Computed values

Compound & Symmetry & System & Functional & Remark & Result & measured \\
\hline
NbMg$_2$N$_3$ & Cmcm & - & HSE06+D3 & - & computed smallest direct gap 2.80 eV; computed band gap with SOC 2.71 eV; crystal density 4.31 g/cm^3; E$_{compound}$ − E$_{competing}$ phases 67 meV per atom & - \\
FeMnZr & Amm2 & - & PBEsol & 29% if the elements aren't told apart & fractional area of the dominant set of symmetry-equivalent faces on the Wulff polyhedron 19 % & - \\
AgMgGaSe3 & P21 & - & HSE06 & - & computed smallest direct gap 2.04 eV; computed band gap with SOC 1.98 eV; crystal density 4.74 g/cm^3; E$_{compound}$ − E$_{competing}$ phases 5 meV per atom & - \\
PdTe$_5$ & P2/m & - & r2SCAN+rVV10 & - & surface energy for the energetically favored orientation and termination 0.27 J/m²; work function of the most stable termination of the lowest-energy surface 4.59 eV & - \\
VTiC$_2$ & R$\bar{3}$m & (10$\bar{1}$4) surface & the study of adsorption in HSE06+D4 (starting from r2SCAN's structures) & - & H* adsorption energy ΔE$_{ads}$ (hybrid DFT, HSE06+D4) -0.27 eV; N* adsorption energy ΔE$_{ads}$ (hybrid DFT, HSE06+D4) 0.16 eV; E$_{ads}$(H) − E$_{ads}$(N) (HSE06+D4) -0.43 eV & - \\
Al$_2$Ag$_2$La & P4/nmm & (112) surface & r2SCAN & - & surface energy γ 1.07 J/m² & - \\
Ta2V3C4 & C2/m & - & LDA & - & net magnetic moment μ 0.00 μB per atom & - \\
ordered CdSiAs$_{1.5}$P$_{0.5}$ & C2 & - & r2SCAN & - & hydrogenic donor binding energy 9.2 meV; hydrogenic donor radius 58.2 angstrom; static permittivity ε$_s$ in the screened Coulomb potential of a point charge 13.4 & - \\
NdGaSi2O7 & P21/c & - & r2SCAN+rVV10 & - & crystal elongation from the Wulff construction 1.258; flatness of the minimum-surface-energy crystal shape 1.19; fractional area of the dominant set of symmetry-equivalent faces on the Wulff polyhedron 18 %; ⟨γ⟩_Wulff 1.47 J/m²; nanoparticle formation energy (size 5 nm) -2.942 eV/atom; equilibrium morphology sphericity 0.92 & - \\
Sc2S3 & Fddd & - & an optimally tuned hybrid & - & computed bandgap 2.37 eV & band gap = 2.8 eV \\
Bi$_2$Ca$_3$O & Cmcm & - & r2SCAN+rVV10 & - & modulus of rigidity (G) 26 GPa; Young's modulus 66 GPa & - \\
Al$_2$Cu$_3$Gd & Cmmm & - & r2SCAN & - & modulus of rigidity (G) 65 GPa; Young's modulus 162 GPa & - \\
Nb$_7$CrLi$_{24}$O$_{28}$ & P1 & - & r2SCAN & - & average volume per atom 9.7 Å3/atom & - \\
Sn$_2$BeMgP$_4$ & I$\bar{4}$ & - & r2SCAN+rVV10 & no self-trapped carrier was found & self-trapped hole (STH) binding energy 0.00 eV & - \\
Zr$_4$YN$_5$ & R$\bar{3}$m & - & r2SCAN & - & enthalpy of formation -1.95 eV/atom & - \\
LiNbO3-type zinc metastannate & - & (11$\bar{2}$0) surface & the study of adsorption in HSE06 (starting from r2SCAN+rVV10's structures) & at this coverage & energy of hydrogen adsorption with the Heyd–Scuseria–Ernzerhof (HSE06) functional -0.82 eV & - \\
CuPt$_3$Y$_2$ & R$\bar{3}$m & (12$\bar{3}$2) surface & r2SCAN & - & surface energy γ 1.57 J/m² & - \\
Li3W4O4(PO4)5 & Cc & neutral O vacancy & r2SCAN+U & - & total magnetic moment difference (cell with one vacancy minus perfect cell) 2 μB & - \\
Mg2HgS3 & Fdd2 & - & r2SCAN+rVV10 & - & enthalpy of formation -1.16 eV/atom & - \\
CuYBaSe$_3$ & Cmcm & - & r2SCAN+rVV10 & - & net magnetic moment μ 0.00 μB per atom & - \\
lead(II) oxide & P4/nmm & - & HSE06 & - & net magnetic moment μ 0.00 μB per atom & - \\
C$_6$H$_4$SBr$_2$ & P2$_1$/c & - & HSE06 & - & computed bandgap 3.96 eV & - \\
AgGe$_{32}$Si$_{31}$ & P$\bar{4}$3m & - & r2SCAN & - & crystal density 4.00 g/cm^3; E$_{compound}$ − E$_{competing}$ phases 50 meV per atom; cohesion energy 4.20 eV/atom; electronic density of states at the Fermi level N(E$_F$) 0.18 per eV per atom & - \\
CsBa2Cr2F11 & I4/mmm & - & r2SCAN+U & - & enthalpy of formation -3.56 eV/atom & - \\
GeSbTe$_3$ & R$\bar{3}$ & - & HSE06 & - & computed smallest direct gap 0.54 eV; computed band gap with SOC 0.34 eV & - \\
NiBiSe & P2$_1$3 & - & r2SCAN & the magnetic order is undecided & maximum magnetic moment on an individual atom 0.14 μB; saturation magnetic polarisation J$_s$ 0.03 T; absolute spin polarisation at the Fermi level 32 %; FM stabilisation energy against the most favourable competing order 0.0 meV per magnetic atom & - \\
Ga$_5$ZnTa$_2$ & P$\bar{4}$m2 & (112) surface & r2SCAN & - & surface energy γ 1.62 J/m² & - \\
MoLuO$_4$ & C2/c & - & r2SCAN+rVV10 & - & incompressibility 180 GPa & - \\
CoSi$_{31}$B$_{16}$P$_{16}$ & C2 & - & r2SCANh & the magnetic order is undecided & maximum magnetic moment on an individual atom 1.57 μB; saturation magnetic polarisation J$_s$ 0.01 T & - \\
BaSnS3 & Pnma & - & r2SCAN & - & enthalpy of formation -1.33 eV/atom & - \\
bismuth oxytelluride & I4/mmm & interstitial Cl & a hydrogen-like model (on r2SCAN's band mass) & a hydrogen-like estimate & donor ionization energy 0.00 eV; min(E$_T$ − E$_V$, E$_C$ − E$_T$) for the deepest defect level 0.00 eV & - \\
WSe$_7$F$_{48}$ & R$\bar{3}$ & - & HSE06+D3 & - & net magnetic moment μ 0.00 μB per atom & - \\